With DFT (LDA), we obtain for tetragonal (P42/nmc) HfO2 with Al on 3.12% of the cation sites and P on 3.12% of the cation sites (stress-free, one quasi-random Hf30AlPO64 cell) (remark: not checked against measurements; the tetragonal cell is distorted, and is tetragonal only on average) a mean high-frequency relative permittivity of 5.07. With DFT (LDA), we obtain for monoclinic (P21/c) HfO2 with Al on 6.25% of cation sites and H on 3.12% of anion sites (cell and ions relaxed to zero stress, single Hf30Al2O62H2 SQS cell) (remark: not checked against measurements) a mean high-frequency relative permittivity of 4.92. Calculations on tetragonal (P42/nmc) Hf0.5Zr0.5O2 with Ba on 6.25% of the cation sites and compensating vacancies on 3.12% of the O sites (clamped to the polar phase's (001) plane at 0% biaxial strain, in its own lowest orientation, one quasi-random Hf15Zr15Ba2O62 cell) with DFT (r2SCAN) (remark: not checked against measurements; the tetragonal cell is distorted, and is tetragonal only on average) yield a mean high-frequency relative permittivity of 4.79. Calculations on calcium and niobium co-doped HfO2, monoclinic P21/c polymorph, 6.25% and 12.5% of cation sites respectively (cell and ions relaxed to zero stress, single Hf26Nb4Ca2O64 SQS cell) with DFT (r2SCAN) (remark: not checked against measurements) yield a mean high-frequency relative permittivity of 4.70. Calculations on barium and tungsten co-doped Hf0.5Zr0.5O2, monoclinic P21/c polymorph, 6.25% and 6.25% of cation sites respectively (cell and ions relaxed to zero stress, single Hf14Zr14Ba2W2O64 SQS cell) with DFT (r2SCAN) (remark: not checked against measurements) yield a mean high-frequency relative permittivity of 4.72. With DFT-PBEsol, we obtain for monoclinic (P21/c) HfO2 with Gd on 12.5% of the cation sites and F on 6.25% of the anion sites (stress-free, one quasi-random Hf28Gd4O60F4 cell) (remark: not checked against measurements) a mean high-frequency relative permittivity of 4.74. With r2SCAN+rVV10, we obtain for polar orthorhombic (Pca21) Hf0.5Zr0.5O2 with Gd on 6.25% of the cation sites, Ge on 3.12% of the cation sites and compensating vacancies on 1.56% of the O sites (stress-free, one quasi-random Zr15Hf14Gd2GeO63 cell) (remark: not checked against measurements) a mean high-frequency relative permittivity of 4.82. Calculations on tetragonal (P42/nmc) Hf0.25Zr0.75O2 with La on 12.5% of the cation sites and compensating vacancies on 3.12% of the O sites (stress-free, one quasi-random Zr21Hf7La4O62 cell) with DFT-PBEsol (remark: not checked against measurements; the tetragonal cell is distorted, and is tetragonal only on average) yield a mean high-frequency relative permittivity of 5.36. Calculations on t-phase HfO2 (space group P42/nmc) with 6.25 cation% Ba and 6.25 cation% W (cell and ions relaxed to zero stress, single Hf28Ba2W2O64 SQS cell) with hybrid DFT (HSE06) (remark: not checked against measurements; the tetragonal cell is distorted, and is tetragonal only on average) yield a mean high-frequency relative permittivity of 4.45. Calculations on Na-doped polar orthorhombic Hf0.5Zr0.5O2 (Pca2₁) with Na on 6.25% of cation sites and charge-compensating vacancies on 4.69% of O sites (cell and ions relaxed to zero stress, single Hf15Zr15Na2O61 SQS cell) with hybrid DFT (HSE06) (remark: not checked against measurements) yield a mean high-frequency relative permittivity of 4.37. With DFT (r2SCAN), we obtain for monoclinic (P21/c) ZrO2 with Sc on 3.12% of cation sites and H on 1.56% of anion sites (cell and ions relaxed to zero stress, single Zr31ScO63H SQS cell) (remark: not checked against measurements) a mean high-frequency relative permittivity of 4.84. With DFT (LDA), we obtain for monoclinic (P21/c) Hf0.5Zr0.5O2 with Sc on 3.12% of cation sites and H on 1.56% of anion sites (cell and ions relaxed to zero stress, single Zr16Hf15ScO63H SQS cell) (remark: not checked against measurements) a mean high-frequency relative permittivity of 5.14. With DFT-PBEsol, we obtain for polar o-Hf0.5Zr0.5O2 co-doped on the cation sublattice with Ca (3.12%) and Ta (6.25%) (cell and ions relaxed to zero stress, single Zr15Hf14Ta2CaO64 SQS cell) (remark: not checked against measurements) a mean high-frequency relative permittivity of 5.36. Calculations on monoclinic (P21/c) Hf0.5Zr0.5O2 with Al on 3.12% of the cation sites and H on 1.56% of the anion sites (stress-free, one quasi-random Zr16Hf15AlO63H cell) with DFT (LDA) (remark: not checked against measurements) yield a mean high-frequency relative permittivity of 5.10. With r2SCAN+rVV10, we obtain for polar orthorhombic (Pca21) ZrO2 with Al on 6.25% of the cation sites and H on 3.12% of the anion sites (cell and ions relaxed to zero stress, single Zr30Al2O62H2 SQS cell) (remark: not checked against measurements) a mean high-frequency relative permittivity of 5.00. With DFT (LDA), we obtain for monoclinic (P21/c) ZrO2 with Sc on 6.25% of the cation sites and W on 3.12% of the cation sites (stress-free, one quasi-random Zr29Sc2WO64 cell) (remark: not checked against measurements) a mean high-frequency relative permittivity of 5.37. Calculations on polar orthorhombic (Pca21) Hf0.5Zr0.5O2 with La on 6.25% of the cation sites and H on 3.12% of the anion sites (cell and ions relaxed to zero stress, single Hf15Zr15La2O62H2 SQS cell) with DFT-PBEsol (remark: not checked against measurements) yield a mean high-frequency relative permittivity of 5.33. With DFT (LDA), we obtain for t-phase ZrO2 (space group P42/nmc) with 9.38 cation% La and 9.38 cation% V (cell and ions relaxed to zero stress, single Zr26La3V3O64 SQS cell) (remark: not checked against measurements; the tetragonal cell is distorted, and is tetragonal only on average) a mean high-frequency relative permittivity of 5.70. With DFT (LDA), we obtain for t-phase Hf0.5Zr0.5O2 (space group P42/nmc) with 9.38 cation% Sc and 9.38 cation% V (cell and ions relaxed to zero stress, single Hf13Zr13Sc3V3O64 SQS cell) (remark: not checked against measurements) a mean high-frequency relative permittivity of 5.61. Calculations on Ca-doped polar orthorhombic ZrO2 (Pca2₁) with Ca on 6.25% of cation sites and charge-compensating vacancies on 3.12% of O sites ((001)-oriented film at +2% biaxial strain, single Zr30Ca2O62 special quasirandom structure) with r2SCAN+rVV10 (remark: not checked against measurements; the polar phase is strongly distorted) yield a mean high-frequency relative permittivity of 4.92. Calculations on P42/nmc-phase ZrO2 whose cation sites are 6.25% Eu and whose O sites are 1.56% vacant, the vacancies compensating the dopant (cell and ions relaxed to zero stress, single Zr30Eu2O63 SQS cell) with DFT (LDA) (remark: not checked against measurements) yield a mean high-frequency relative permittivity of 5.53. With hybrid DFT (HSE06), we obtain for P42/nmc-phase Hf0.25Zr0.75O2 whose cation sites are 6.25% Ca and whose O sites are 3.12% vacant, the vacancies compensating the dopant (cell and ions relaxed to zero stress, single Zr23Hf7Ca2O62 SQS cell) (remark: not checked against measurements; the tetragonal cell is distorted, and is tetragonal only on average) a mean high-frequency relative permittivity of 4.52. Calculations on P42/nmc-phase Hf0.25Zr0.75O2 whose cation sites are 6.25% La and whose O sites are 1.56% vacant, the vacancies compensating the dopant (cell and ions relaxed to zero stress, single Zr23Hf7La2O63 SQS cell) with DFT (r2SCAN) (remark: not checked against measurements; the tetragonal cell is distorted, and is tetragonal only on average) yield a mean high-frequency relative permittivity of 4.91. With hybrid DFT (HSE06), we obtain for P21/c monoclinic HfO2 in which S occupies 1.56% of the anion sites (Hf32O63S cell at its equilibrium lattice parameters) (remark: not checked against measurements) a mean high-frequency relative permittivity of 4.37.